Relaxed structures from a DFT study of these cases:
- an As dangling bond (backed by one As, one Ga and one In) with Se in place of the As near the interface of Al2O3 on As-terminated In0.5Ga0.5As(001)
- an As dangling bond (backed by one As, one Ga and one In) near the interface of Al2O3 on As-terminated In0.5Ga0.5As(001)

They can include metastable forms and reference structures, such as a clean host or a free molecule. Learned potentials proposed many of the starting structures, and made any amorphous part.

A periodic cell (Al58As55Ga24H3In24O81Se, charge -1, net moment 1 μB), relaxed in r2SCAN:
246
Lattice="11.849 0 0 0 11.7451 0 -0.5169 -0.4714 31.2563" pbc="T T T"
As 0.942 0.743 0.22
As 7.941 2.078 0.231
As 4.135 4.703 0.193
As 8.116 7.733 0.256
As 10.634 4.812 0.399
H 5.242 5.725 0.405
As 0.656 6.483 0.493
As 3.466 9.346 0.626
As 9.598 9.694 0.644
In 11.795 2.743 1.578
In 5.783 8.709 1.569
Ga 2.644 11.455 1.612
Ga 8.515 -0.001 1.749
In 5.715 2.93 1.689
Ga 2.617 5.697 1.9
Ga 8.999 5.925 1.864
In 11.684 8.591 1.895
As 4.101 1.289 3.024
As 10.076 1.371 3.122
As 7.379 4.404 3.124
As 4.175 7.172 3.189
As 7.247 10.164 3.217
As 1.413 4.104 3.307
As 1.388 10.116 3.315
As 10.128 7.267 3.526
Ga 8.681 2.814 4.597
Ga 2.838 2.706 4.692
In 5.703 5.7 4.712
Ga 2.8 8.617 4.694
In 5.648 11.647 4.663
In 11.576 11.598 4.689
In 11.715 5.627 4.799
Ga 8.64 8.735 4.784
As 1.411 1.275 6.143
As 7.315 1.344 6.103
As 4.16 4.179 6.185
As 10.017 4.207 6.177
As 1.454 7.159 6.195
As 7.274 7.213 6.18
As 4.12 10.127 6.161
As 10.024 10.161 6.225
Ga 8.655 -0.108 7.64
In 11.665 2.752 7.631
Ga 2.789 5.667 7.645
Ga 8.664 5.732 7.623
In 11.654 8.632 7.639
Ga 2.746 11.557 7.645
In 5.752 2.746 7.68
In 5.705 8.678 7.684
As 4.13 1.265 9.119
As 10.048 1.312 9.103
As 1.402 4.225 9.11
As 7.318 4.275 9.115
As 4.125 7.146 9.109
As 10.038 7.172 9.104
As 1.385 10.105 9.118
As 7.318 10.159 9.126
In 11.639 -0.158 10.593
Ga 2.767 2.741 10.581
Ga 8.706 2.811 10.555
In 5.708 5.71 10.632
In 11.613 5.67 10.584
Ga 2.731 8.585 10.568
Ga 8.694 8.681 10.588
In 5.724 11.581 10.657
As 7.349 1.39 12.038
As 1.341 7.139 12.041
As 7.344 7.189 12.047
As 4.119 10.017 12.015
As 1.376 1.319 12.06
As 4.112 4.198 12.074
As 10.069 4.181 12.092
As 10.068 10.133 12.08
Ga 2.73 11.488 13.426
Ga 8.75 -0.028 13.507
Ga 2.656 5.617 13.512
Ga 8.714 5.708 13.501
In 5.777 2.811 13.599
In -0.207 8.623 13.571
In 5.719 8.597 13.564
In -0.175 2.759 13.655
As 4.087 1.23 14.818
As 7.283 10.301 14.827
As 4.057 7.037 14.903
As 9.971 7.184 15.011
As 1.414 10.1 14.983
As 7.324 4.389 15.083
As 10.141 1.275 15.178
As 1.336 4.265 15.179
Ga 8.577 8.86 16.303
In 5.561 -0.209 16.411
Ga 2.703 2.507 16.422
Ga 2.854 8.611 16.385
Ga 8.735 2.91 16.466
In 5.494 5.653 16.614
In -0.171 5.987 16.646
In -0.182 11.344 16.744
As 6.513 7.938 17.521
H 8.418 0.283 17.723
As 7.332 1.345 17.75
As 2.059 0.556 17.796
As 4.541 3.423 17.768
As 10.248 9.449 17.946
As 4.644 9.576 17.893
Se 1.5 7.431 18.018
As 10.014 4.558 18.226
Al 2.994 3.984 19.415
O 9.653 -0.2 19.747
O 1.387 4.639 19.757
O 6.881 5.896 19.814
Al -0.185 3.769 19.859
Al 6.931 7.854 19.899
O 0.005 1.992 19.98
Al 8.638 5.713 19.959
Al 1.578 1.087 20.09
Al 7.487 1.754 20.166
O 6.956 9.625 20.168
O 4.552 0.392 20.305
O 8.763 7.485 20.412
Al 10.418 1.093 20.512
O 9.144 2.366 20.521
O 3.821 5.202 20.509
Al 8.368 10.667 20.455
Al 5.647 10.841 20.59
Al 4.522 2.017 20.704
O 2.749 2.527 20.666
O 6.137 2.823 20.69
O 7.163 0.173 20.917
Al 5.472 5.769 20.857
Al 2.111 5.921 20.935
O 5.473 7.533 21.085
O 1.152 -0.068 21.313
O 2.649 7.561 21.42
O 11.147 3.891 21.599
O 8.744 4.979 21.599
O 0.378 6.438 21.569
Al 9.864 8.265 21.639
O -0.294 8.931 21.84
O 9.143 9.893 21.857
Al 9.343 3.352 22.017
Al 4.162 8.346 21.994
O 4.752 10.065 21.996
O 10.507 0.775 22.287
Al 6.196 3.357 22.442
O 2.01 4.825 22.441
O 6.244 5.16 22.397
Al 1.096 7.886 22.373
Al 0.66 10.432 22.37
O 4.436 2.7 22.47
O 7.809 2.579 22.648
Al 0.217 5.03 22.599
Al 2.721 3.246 22.655
Al 7.934 5.934 22.899
O 9.309 7.186 22.98
O 1.94 9.436 23.038
Al 9.746 10.887 23.189
Al 11.434 1.894 23.317
O 1.254 2.489 23.28
Al 4.805 11.01 23.552
O 5.9 0.776 23.733
O 10.106 3.022 23.682
O 4.121 7.756 23.71
O 11.411 10.75 23.815
O 8.482 0.044 24.003
Al 7.484 1.501 24.003
O 3.542 0.548 24.095
O 1.248 7.324 24.076
O 7.106 7.093 24.215
O 6.125 3.182 24.302
O -0.384 5.197 24.295
Al 4.641 1.981 24.4
O 8.327 4.891 24.373
O 6.143 10.035 24.353
Al 2.598 8.596 24.544
O 9.069 9.458 24.521
O 3.238 3.333 24.589
Al 8.829 7.737 24.609
Al 5.412 7.217 24.769
O 3.779 10.003 24.836
Al 9.974 4.329 24.885
Al 7.727 10.464 24.941
O 0.006 1.428 24.985
Al 6.693 4.657 25.087
Al 1.557 2.432 25.172
O 5.133 5.513 25.257
Al 0.838 6.101 25.3
Al -0.114 -0.253 25.378
Al 3.031 -0.263 25.649
O 7.911 1.688 25.798
Al 3.621 4.64 25.783
O 2.497 5.926 25.927
O 1.369 10.77 25.928
O 9.586 6.986 25.953
Al 5.327 9.879 25.971
O 4.951 1.994 26.24
O 0.997 3.714 26.22
O 2.47 1.336 26.263
O 5.342 8.12 26.305
O 2.254 8.464 26.307
O 9.875 3.487 26.438
O 10.343 0.074 26.471
Al 9.541 1.696 26.583
O 7.122 10.28 26.581
Al 6.565 2.354 26.744
O 6.833 4.118 26.738
O 0.319 6.725 26.89
O 4.422 11.137 26.869
Al 10.612 7.564 27.228
O 11.161 9.267 27.254
Al 1.156 9.577 27.325
O 3.528 3.879 27.433
Al 3.518 2.058 27.512
Al 2.167 7.005 27.455
Al 1.118 3.675 27.957
Al 5.224 7.642 28.035
Al 10.642 10.845 27.973
O 3.852 6.549 28.239
Al 7.702 10.04 28.244
Al 9.707 3.731 28.288
Al 6.77 4.867 28.332
O 6.908 2.046 28.413
O 9.39 1.955 28.358
O 6.606 6.602 28.41
O 8.412 8.486 28.375
O 0.482 11.146 28.369
O 1.863 2.15 28.604
O 1.789 8.465 28.647
Al 4.762 11.24 28.632
O 11.368 4.123 28.67
O 8.479 4.935 28.748
O 1.7 5.31 28.689
O 9.063 11.136 28.703
O 10.362 6.777 28.824
O 4.718 9.178 28.777
O 4.464 1.361 28.884
Al 3.632 4.909 28.958
O 6.558 11.195 28.997
Al 8.454 6.877 29.085
Al 8.011 0.828 29.189
O 5.437 4.122 29.205
O 2.992 11.057 29.186
Al 1.567 0.479 29.341
Al -0.064 5.75 29.333
Al 3.074 9.292 29.578
Al 5.678 2.376 29.688
H 9.511 9.429 30.473

A periodic cell (Al58As55Ga24H3In24O81Se), relaxed in r2SCAN:
246
Lattice="11.849 0 0 0 11.7451 0 -0.5169 -0.4714 31.2563" pbc="T T T"
As 0.936 0.739 0.229
As 7.941 2.072 0.241
As 4.137 4.708 0.206
As 8.12 7.738 0.263
As 10.651 4.834 0.41
H 5.244 5.733 0.402
As 0.673 6.501 0.504
As 3.473 9.353 0.637
As 9.603 9.699 0.647
In 11.807 2.755 1.574
In 5.794 8.719 1.567
Ga 2.652 11.466 1.612
In 5.723 2.942 1.694
Ga 8.523 0.005 1.754
Ga 2.627 5.711 1.911
Ga 9.008 5.938 1.87
In 11.695 8.61 1.895
As 4.109 1.302 3.024
As 10.087 1.384 3.12
As 7.391 4.416 3.124
As 4.187 7.187 3.193
As 7.257 10.172 3.221
As 1.422 4.113 3.311
As 1.399 10.132 3.316
As 10.14 7.284 3.526
Ga 8.693 2.829 4.59
Ga 2.853 2.72 4.69
In 5.718 5.716 4.707
Ga 2.811 8.636 4.689
In 11.59 11.618 4.682
In 5.66 11.664 4.655
In 11.725 5.643 4.792
Ga 8.656 8.75 4.783
As 1.427 1.29 6.142
As 7.327 1.36 6.097
As 4.174 4.198 6.181
As 10.027 4.226 6.173
As 1.46 7.182 6.186
As 7.29 7.225 6.178
As 4.131 10.148 6.157
As 10.043 10.179 6.221
Ga 8.673 -0.089 7.621
In 11.679 2.773 7.613
Ga 2.799 5.694 7.621
Ga 8.677 5.748 7.617
In 11.671 8.654 7.637
Ga 2.764 11.58 7.64
In 5.769 2.767 7.669
In 5.721 8.699 7.664
As 4.147 1.293 9.117
As 10.064 1.331 9.087
As 1.413 4.259 9.087
As 7.334 4.29 9.117
As 4.136 7.172 9.088
As 10.044 7.197 9.103
As 1.412 10.125 9.121
As 7.334 10.18 9.106
Ga 2.78 2.79 10.548
Ga 8.727 2.818 10.541
In 5.755 -0.14 10.631
In 11.655 -0.134 10.57
In 5.707 5.734 10.599
In 11.626 5.695 10.561
Ga 2.77 8.612 10.559
Ga 8.693 8.704 10.573
As 1.385 1.377 12.02
As 7.373 1.401 12.038
As 1.366 7.161 12.018
As 7.309 7.225 12.032
As 4.176 10.042 12.016
As 4.128 4.227 12.067
As 10.079 4.204 12.074
As 10.076 10.16 12.057
Ga 2.786 -0.17 13.335
Ga 8.662 5.71 13.431
Ga 8.766 -0.024 13.501
Ga 2.678 5.657 13.486
In -0.19 8.648 13.517
In -0.164 2.789 13.635
In 5.799 2.835 13.572
In 5.752 8.638 13.623
As 4.136 1.244 14.801
As 1.417 10.224 14.844
As 4.012 7.086 14.943
As 9.966 7.162 14.894
As 7.414 10.276 14.912
As 7.325 4.409 15.07
As 10.137 1.323 15.173
As 1.396 4.263 15.163
Ga 2.808 8.796 16.272
Ga 8.786 8.794 16.349
In 5.607 -0.214 16.388
Ga 2.785 2.523 16.423
Ga 8.713 2.93 16.483
In 11.557 5.851 16.483
In 5.528 5.706 16.597
In -0.077 11.485 16.646
As 6.572 7.972 17.515
H 8.413 0.32 17.742
As 2.131 0.581 17.796
As 7.312 1.365 17.77
As 4.567 3.501 17.77
Se 0.847 7.887 17.754
As 4.634 9.58 17.865
As 10.687 9.422 17.985
As 9.999 4.541 18.233
Al 3.005 3.967 19.437
O 9.626 -0.256 19.721
O 1.401 4.673 19.741
O 6.876 5.904 19.822
Al -0.171 3.761 19.853
Al 6.915 7.856 19.907
O -0.006 1.973 19.954
Al 8.632 5.72 19.967
Al 1.573 1.075 20.083
Al 7.463 1.76 20.193
O 6.943 9.632 20.176
O 4.536 0.375 20.311
O 8.769 7.495 20.398
Al 10.406 1.052 20.487
O 9.137 2.336 20.512
O 3.817 5.184 20.547
Al 8.34 10.677 20.508
O 2.742 2.514 20.65
Al 5.636 10.84 20.626
O 6.102 2.816 20.704
Al 4.5 1.989 20.752
Al 5.471 5.762 20.873
O 7.144 0.18 20.952
Al 2.118 5.87 21.015
O 5.456 7.53 21.085
O 1.143 -0.096 21.288
O 2.635 7.537 21.405
O 11.145 3.879 21.581
O 8.741 4.967 21.597
O 0.378 6.41 21.591
Al 9.854 8.253 21.651
O -0.303 8.914 21.845
O 9.131 9.879 21.873
Al 9.34 3.332 22.007
Al 4.142 8.334 22.005
O 4.74 10.052 22.011
O 10.5 0.746 22.268
O 6.239 5.146 22.402
Al 1.083 7.87 22.38
Al 0.657 10.419 22.37
O 4.414 2.676 22.492
Al 6.181 3.346 22.458
O 1.986 4.784 22.482
O 7.798 2.563 22.638
Al 0.186 5.006 22.618
Al 2.712 3.22 22.733
Al 7.928 5.911 22.914
O 9.294 7.172 22.982
O 1.941 9.415 23.03
Al 9.74 10.857 23.214
Al 11.416 1.851 23.328
O 1.241 2.438 23.299
Al 4.798 10.99 23.575
O 5.894 0.759 23.737
O 10.104 3.007 23.668
O 4.108 7.731 23.712
O 11.414 10.742 23.818
O 8.477 0.032 24.007
Al 7.477 1.49 24.007
O 3.537 0.526 24.111
O 1.236 7.312 24.082
O 7.097 7.074 24.22
O 6.119 3.163 24.307
O -0.401 5.179 24.308
Al 4.637 1.954 24.426
O 8.317 4.865 24.379
O 6.14 10.021 24.366
O 9.063 9.448 24.523
O 3.224 3.31 24.608
Al 8.818 7.725 24.618
Al 2.587 8.578 24.557
Al 5.4 7.194 24.776
O 3.772 9.978 24.846
Al 9.963 4.301 24.893
O -0.029 1.406 25.008
Al 7.722 10.456 24.958
Al 6.685 4.635 25.105
Al 1.527 2.399 25.203
O 5.122 5.489 25.262
Al 0.822 6.092 25.311
Al -0.127 -0.281 25.398
Al 3.024 -0.288 25.666
O 7.9 1.669 25.803
Al 3.608 4.622 25.802
O 2.481 5.905 25.931
O 1.361 10.745 25.934
O 9.576 6.973 25.956
Al 5.325 9.855 25.987
O 0.979 3.689 26.236
O 2.46 1.31 26.277
O 4.943 1.977 26.253
O 5.335 8.096 26.31
O 2.244 8.441 26.317
O 9.863 3.46 26.442
O 10.321 0.039 26.481
Al 9.531 1.668 26.595
O 7.117 10.259 26.594
Al 6.558 2.331 26.762
O 6.824 4.095 26.751
O 0.305 6.711 26.897
O 4.42 11.118 26.875
Al 10.596 7.547 27.241
O 11.152 9.248 27.263
Al 1.146 9.556 27.339
O 3.516 3.859 27.444
Al 3.503 2.039 27.531
Al 2.151 6.983 27.47
Al 1.104 3.658 27.974
Al 5.213 7.62 28.043
Al 10.63 10.821 27.99
O 3.841 6.527 28.243
Al 9.696 3.708 28.296
Al 6.761 4.847 28.347
Al 7.696 10.018 28.259
O 9.382 1.932 28.366
O 6.902 2.022 28.427
O 6.596 6.583 28.423
O 8.412 8.464 28.374
O 0.47 11.13 28.374
O 1.855 2.133 28.614
Al 4.754 11.22 28.642
O 11.355 4.103 28.683
O 1.687 5.293 28.698
O 1.779 8.444 28.659
O 9.054 11.114 28.721
O 8.469 4.912 28.76
O 10.351 6.756 28.834
O 4.708 9.158 28.778
O 4.456 1.34 28.895
Al 3.621 4.891 28.972
O 6.55 11.172 29.01
Al 8.447 6.858 29.097
Al 8.003 0.806 29.206
O 5.427 4.098 29.215
O 2.979 11.038 29.182
Al 1.557 0.461 29.349
Al -0.081 5.728 29.355
Al 3.065 9.274 29.584
Al 5.671 2.355 29.701
H 9.514 9.431 30.475

A periodic cell (Al58As55Ga24H3In24O81Se, charge -2), relaxed in r2SCAN:
246
Lattice="11.849 0 0 0 11.7451 0 -0.5169 -0.4714 31.2563" pbc="T T T"
As 0.91 0.705 0.188
As 7.988 2.045 0.176
As 4.171 4.732 0.223
As 8.115 7.741 0.227
As 10.637 4.833 0.431
H 5.276 5.754 0.438
As 0.661 6.5 0.528
As 3.436 9.327 0.614
As 9.599 9.694 0.621
In 11.796 2.73 1.555
In 5.765 8.72 1.552
Ga 2.628 11.449 1.591
Ga 8.523 0.002 1.719
In 5.742 2.925 1.654
Ga 2.629 5.709 1.911
Ga 8.991 5.942 1.87
In 11.674 8.612 1.9
As 4.1 1.298 2.994
As 10.073 1.372 3.112
As 7.378 4.405 3.115
As 4.173 7.19 3.199
As 7.24 10.177 3.193
As 1.411 4.101 3.292
As 1.381 10.13 3.317
As 10.114 7.29 3.529
Ga 8.68 2.821 4.588
In 5.636 11.658 4.643
Ga 2.837 2.713 4.68
In 5.697 5.702 4.706
Ga 2.791 8.632 4.699
In 11.566 11.612 4.692
In 11.707 5.632 4.781
Ga 8.623 8.757 4.782
As 1.403 1.292 6.137
As 7.298 1.359 6.089
As 4.147 4.192 6.18
As 10.007 4.222 6.168
As 1.436 7.171 6.186
As 7.257 7.229 6.172
As 4.109 10.147 6.156
As 10.002 10.184 6.226
Ga 8.631 -0.082 7.645
In 11.653 2.769 7.628
Ga 2.772 5.684 7.644
Ga 8.648 5.75 7.615
In 11.635 8.647 7.633
Ga 2.731 11.576 7.643
In 5.739 2.761 7.678
In 5.686 8.693 7.681
As 4.109 1.287 9.114
As 10.026 1.343 9.103
As 1.382 4.247 9.107
As 7.298 4.299 9.109
As 4.102 7.169 9.109
As 10.013 7.194 9.094
As 1.361 10.129 9.109
As 7.283 10.188 9.124
In 11.615 -0.133 10.595
Ga 2.746 2.761 10.584
Ga 8.682 2.845 10.567
In 5.688 5.733 10.636
In 11.584 5.691 10.58
Ga 2.7 8.61 10.57
Ga 8.668 8.712 10.579
In 5.682 -0.143 10.673
As 7.326 1.409 12.032
As 1.298 7.17 12.03
As 7.32 7.228 12.037
As 4.059 10.052 12.031
As 1.344 1.349 12.061
As 4.088 4.221 12.07
As 10.035 4.228 12.105
As 10.034 10.161 12.07
Ga 8.719 -0.004 13.521
Ga 2.616 5.646 13.497
Ga 8.693 5.779 13.527
Ga 2.657 11.512 13.47
In 5.761 2.834 13.598
In 5.696 8.642 13.554
In 11.598 8.652 13.573
In -0.208 2.79 13.66
As 4.069 1.248 14.809
As 7.265 10.314 14.84
As 4.007 7.096 14.853
As 1.295 10.142 15.037
As 7.299 4.44 15.063
As 9.92 7.273 15.058
As 10.115 1.299 15.179
As 1.29 4.317 15.164
In 5.551 -0.188 16.419
Ga 2.672 2.552 16.384
Ga 8.725 2.965 16.442
Ga 2.812 8.659 16.365
Ga 8.483 8.894 16.423
In 5.419 5.688 16.552
In -0.195 6.074 16.66
In 11.52 11.35 16.892
As 6.439 7.912 17.539
As 2.02 0.548 17.696
As 7.312 1.428 17.719
As 4.528 3.478 17.682
H 8.42 0.368 17.795
As 4.606 9.589 17.878
Se 1.527 7.452 18.004
As 10.028 4.602 18.217
As 9.881 9.674 18.216
Al 3.032 3.965 19.4
O 1.443 4.675 19.76
O 6.878 5.804 19.785
O 0.044 2.102 19.854
Al -0.146 3.877 19.854
Al 6.933 7.775 19.915
Al 1.582 1.126 19.966
Al 8.631 5.631 19.99
Al 7.465 1.75 20.121
O 6.944 9.525 20.157
Al 8.521 10.462 20.242
O 4.644 0.331 20.378
O 9.112 2.394 20.427
O 2.797 2.46 20.479
O 3.837 5.153 20.535
O 8.725 7.383 20.492
Al 10.52 1.309 20.578
Al 5.769 10.794 20.599
O 10.006 -0.308 20.719
O 7.331 0.085 20.712
Al 4.482 1.935 20.808
O 6.097 2.74 20.753
Al 5.489 5.688 20.85
Al 2.161 5.891 20.974
O 5.496 7.447 21.09
O 1.08 0.007 21.193
O 2.686 7.554 21.409
O 11.203 3.915 21.613
O 8.727 4.877 21.612
O 0.431 6.444 21.558
Al 9.802 8.221 21.74
O -0.328 8.914 21.808
Al 4.219 8.311 21.971
O 8.944 9.729 21.951
O 4.814 10.018 21.989
Al 9.39 3.265 22.088
Al 0.627 10.463 22.219
Al 1.109 7.931 22.309
O 10.42 1.413 22.373
O 6.231 5.091 22.39
O 4.358 2.678 22.516
Al 6.209 3.292 22.483
O 2.007 4.806 22.496
Al 9.75 11.26 22.548
Al 0.203 5.091 22.628
O 7.836 2.509 22.681
Al 2.737 3.307 22.946
Al 7.901 5.869 22.874
O 9.342 7.053 23.044
O 1.917 9.511 22.953
Al 11.379 2.243 23.543
O 1.274 2.471 23.509
Al 4.858 10.984 23.525
O 11.302 10.998 23.499
O 5.941 0.763 23.683
O 4.119 7.755 23.694
O 10.093 3.388 23.82
O 8.57 -0.112 23.852
Al 7.58 1.343 23.963
O 1.295 7.413 24.03
O 3.586 0.54 24.108
O 7.062 7.098 24.167
O 6.069 3.184 24.312
O -0.268 5.289 24.34
O 6.207 10.018 24.321
Al 4.688 1.941 24.437
O 8.222 4.947 24.415
Al 2.609 8.661 24.468
O 3.274 3.331 24.716
Al 8.797 7.51 24.686
Al 5.404 7.232 24.766
O 3.817 10.001 24.787
Al 7.872 10.302 24.869
O 9.099 9.139 24.981
Al 6.639 4.634 25.107
Al 9.935 4.713 25.07
Al -0.255 -0.277 25.175
O -0.238 1.535 25.173
O 5.123 5.539 25.312
Al 0.903 6.232 25.269
Al 1.519 2.39 25.351
Al 3.019 -0.308 25.611
O 8.032 1.669 25.699
O 1.268 10.764 25.738
Al 3.643 4.653 25.871
O 2.509 5.932 25.944
O 9.693 6.546 25.905
Al 5.404 9.901 25.941
O 2.269 8.496 26.249
O 2.482 1.26 26.317
O 5.017 1.908 26.259
O 5.365 8.138 26.309
O 10.278 -0.062 26.372
Al 9.744 1.728 26.425
O 1.016 3.656 26.378
O 9.88 3.585 26.47
O 7.144 10.342 26.526
Al 6.668 2.285 26.676
O 6.822 4.063 26.743
O 0.361 6.748 26.884
O 4.401 11.068 26.863
Al 10.594 7.476 27.201
O 11.166 9.179 27.224
Al 1.132 9.57 27.234
Al 2.185 7.046 27.435
Al 3.583 2.009 27.532
O 3.595 3.841 27.479
Al 10.658 10.785 27.866
Al 5.227 7.618 28.025
Al 1.114 3.61 28.092
Al 7.759 9.974 28.144
O 9.493 1.876 28.249
O 3.844 6.525 28.235
O 8.466 8.379 28.209
Al 9.717 3.68 28.273
Al 6.774 4.812 28.335
O 0.508 11.11 28.273
O 6.995 1.973 28.352
O 6.597 6.553 28.406
O 1.803 8.477 28.594
Al 4.803 11.171 28.619
O 1.921 2.097 28.663
O 9.119 11.036 28.681
O 11.361 4.056 28.778
O 8.478 4.881 28.767
O 1.706 5.238 28.773
O 10.374 6.706 28.81
O 4.722 9.137 28.801
O 4.536 1.294 28.883
Al 3.626 4.887 28.991
O 6.611 11.102 28.962
Al 8.108 0.759 29.099
Al 8.463 6.819 29.062
O 5.485 4.049 29.247
O 3.016 11.036 29.195
Al 1.575 0.416 29.316
Al -0.064 5.698 29.387
Al 5.778 2.299 29.636
Al 3.067 9.276 29.561
H 9.515 9.439 30.453

A periodic cell (Al58As55Ga24H3In24O81Se), relaxed in HSE06:
246
Lattice="11.849 0 0 0 11.7451 0 -0.5169 -0.4714 31.2563" pbc="T T T"
As 0.933 0.738 0.223
As 7.949 2.079 0.235
As 4.152 4.716 0.198
As 8.119 7.743 0.27
As 10.653 4.828 0.396
H 5.254 5.746 0.393
As 0.661 6.495 0.492
As 3.462 9.338 0.635
As 9.596 9.692 0.65
In 11.809 2.756 1.565
In 5.79 8.726 1.558
Ga 2.657 11.468 1.6
Ga 8.523 0.005 1.748
In 5.718 2.94 1.679
Ga 2.626 5.717 1.892
Ga 9.008 5.931 1.859
In 11.693 8.606 1.881
As 4.114 1.304 3.015
As 10.09 1.386 3.11
As 7.383 4.409 3.11
As 4.19 7.191 3.179
As 7.25 10.175 3.21
As 1.416 4.121 3.295
As 1.394 10.13 3.298
As 10.143 7.281 3.512
Ga 8.692 2.829 4.581
In 5.659 11.664 4.648
Ga 2.848 2.724 4.678
In 5.717 5.717 4.691
Ga 2.808 8.637 4.677
In 11.59 11.615 4.669
In 11.723 5.646 4.781
Ga 8.654 8.749 4.77
As 1.418 1.292 6.13
As 7.321 1.362 6.088
As 4.131 10.15 6.147
As 4.175 4.203 6.168
As 10.03 4.229 6.163
As 1.452 7.185 6.177
As 7.283 7.225 6.165
As 10.045 10.18 6.208
Ga 8.67 -0.088 7.612
In 11.676 2.775 7.603
Ga 2.796 5.698 7.612
Ga 8.675 5.751 7.609
In 11.667 8.658 7.628
Ga 2.761 11.585 7.631
In 5.765 2.772 7.657
In 5.718 8.7 7.651
As 4.148 1.299 9.109
As 10.065 1.334 9.079
As 1.405 4.262 9.079
As 7.326 4.293 9.108
As 4.137 7.177 9.08
As 10.045 7.202 9.095
As 1.403 10.129 9.113
As 7.327 10.18 9.096
Ga 2.777 2.796 10.543
Ga 8.721 2.82 10.533
In 5.752 -0.136 10.618
In 11.651 -0.13 10.564
In 5.703 5.737 10.59
In 11.624 5.7 10.554
Ga 2.767 8.618 10.553
Ga 8.69 8.708 10.567
As 1.377 1.382 12.015
As 7.363 1.403 12.032
As 1.359 7.166 12.013
As 7.298 7.229 12.026
As 4.178 10.05 12.009
As 4.129 4.234 12.063
As 10.079 4.21 12.065
As 10.075 10.165 12.053
Ga 2.787 -0.161 13.329
Ga 8.653 5.71 13.422
Ga 8.759 -0.02 13.498
Ga 2.675 5.665 13.484
In -0.193 8.653 13.511
In -0.171 2.795 13.627
In 5.793 2.837 13.566
In 5.746 8.643 13.616
As 4.134 1.254 14.805
As 1.413 10.229 14.835
As 4.011 7.099 14.942
As 9.964 7.165 14.882
As 7.398 10.279 14.91
As 7.314 4.412 15.067
As 10.133 1.332 15.167
As 1.383 4.271 15.158
Ga 2.802 8.808 16.272
Ga 8.778 8.794 16.333
In 5.601 -0.205 16.387
Ga 2.774 2.536 16.424
Ga 8.71 2.938 16.485
In 11.546 5.858 16.476
In -0.074 -0.248 16.627
In 5.519 5.711 16.59
As 6.56 7.976 17.511
H 8.421 0.325 17.737
Se 0.819 7.907 17.724
As 2.135 0.576 17.789
As 7.314 1.363 17.767
As 4.572 3.502 17.766
As 4.642 9.585 17.858
As 10.681 9.437 17.955
As 10.006 4.54 18.234
Al 3.011 3.959 19.445
O 9.62 -0.252 19.725
O 1.41 4.664 19.748
O 6.88 5.908 19.826
Al -0.164 3.754 19.858
Al 6.914 7.854 19.905
O -0.006 1.965 19.954
Al 8.635 5.723 19.971
Al 1.568 1.06 20.081
Al 7.464 1.751 20.192
O 6.943 9.628 20.18
O 4.534 0.362 20.314
O 8.772 7.496 20.396
Al 10.403 1.049 20.492
O 9.136 2.335 20.513
Al 8.338 10.677 20.508
O 3.824 5.178 20.552
Al 5.635 10.832 20.626
O 2.749 2.502 20.657
O 6.101 2.801 20.707
Al 4.504 1.973 20.758
O 7.138 0.173 20.947
Al 5.476 5.759 20.874
Al 2.127 5.858 21.026
O 5.455 7.524 21.088
O 1.125 -0.112 21.282
O 2.638 7.528 21.409
O 11.152 3.871 21.584
O 8.747 4.963 21.596
O 0.392 6.394 21.597
Al 9.841 8.254 21.657
O -0.312 8.894 21.851
O 9.134 9.883 21.872
Al 9.343 3.327 22.007
Al 4.143 8.328 22.007
O 4.74 10.046 22.015
O 10.498 0.747 22.271
O 6.246 5.135 22.399
Al 1.084 7.858 22.38
Al 0.642 10.405 22.366
O 4.42 2.664 22.494
Al 6.185 3.335 22.458
O 1.997 4.772 22.485
O 7.8 2.557 22.639
Al 0.2 4.99 22.623
Al 2.719 3.207 22.725
Al 7.929 5.896 22.915
O 9.268 7.175 22.98
O 1.928 9.406 23.026
Al 9.731 10.853 23.221
Al 11.422 1.85 23.32
O 1.246 2.437 23.293
Al 4.795 10.985 23.579
O 5.895 0.754 23.747
O 10.11 3.003 23.663
O 4.106 7.731 23.713
O 11.405 10.737 23.818
O 8.471 0.028 24.014
Al 7.475 1.49 24.012
O 3.543 0.52 24.113
O 1.24 7.303 24.08
O 7.086 7.042 24.24
O 6.125 3.159 24.307
O -0.396 5.173 24.311
Al 4.64 1.948 24.429
O 8.325 4.857 24.377
O 6.129 10.014 24.371
O 9.04 9.442 24.513
O 3.227 3.302 24.603
Al 8.802 7.72 24.619
Al 2.58 8.574 24.552
Al 5.387 7.184 24.782
O 3.765 9.974 24.845
Al 9.968 4.29 24.888
O -0.014 1.401 24.992
Al 7.708 10.454 24.955
Al 6.681 4.645 25.093
Al 1.537 2.393 25.194
O 5.107 5.479 25.256
Al 0.823 6.093 25.314
Al -0.123 -0.278 25.393
Al 3.025 -0.291 25.665
O 7.9 1.672 25.804
Al 3.595 4.613 25.8
O 2.478 5.904 25.935
O 1.36 10.746 25.934
O 9.578 6.991 25.953
Al 5.317 9.847 25.988
O 0.996 3.683 26.229
O 2.466 1.307 26.272
O 4.943 1.983 26.252
O 5.326 8.09 26.312
O 2.229 8.439 26.307
O 9.866 3.455 26.439
O 10.335 0.055 26.482
Al 9.524 1.672 26.601
O 7.109 10.249 26.59
O 6.822 4.108 26.741
Al 6.557 2.346 26.75
O 0.304 6.71 26.901
O 4.418 11.113 26.871
Al 10.596 7.552 27.239
O 11.151 9.253 27.264
Al 1.142 9.556 27.335
O 3.511 3.857 27.444
Al 3.503 2.038 27.527
Al 2.152 6.987 27.465
Al 1.116 3.657 27.966
Al 5.21 7.618 28.046
Al 10.635 10.828 27.985
O 3.837 6.527 28.244
Al 9.697 3.712 28.296
Al 6.761 4.85 28.341
Al 7.694 10.021 28.253
O 9.378 1.939 28.366
O 6.902 2.028 28.414
O 6.592 6.584 28.427
O 8.403 8.469 28.385
O 0.474 11.124 28.374
O 1.859 2.128 28.608
O 1.788 8.45 28.648
Al 4.757 11.222 28.635
O 11.36 4.103 28.667
O 1.688 5.288 28.697
O 9.053 11.12 28.705
O 8.468 4.916 28.752
O 10.347 6.756 28.826
O 4.712 9.158 28.777
O 4.459 1.34 28.889
Al 3.618 4.891 28.966
O 6.551 11.177 29.002
Al 8.444 6.863 29.097
Al 7.999 0.809 29.195
O 5.429 4.098 29.206
O 2.989 11.04 29.186
Al 1.562 0.458 29.346
Al -0.082 5.728 29.337
Al 3.069 9.277 29.58
Al 5.674 2.357 29.686
H 9.491 9.435 30.476
